{"formula": "PbFeGe", "sg": "Pbcm", "xc": "MS-PBEl", "remark": "doubtful: it includes the strain energy of another functional's geometry", "energy relative to the Ima2 order [meV/atom]": -67.86}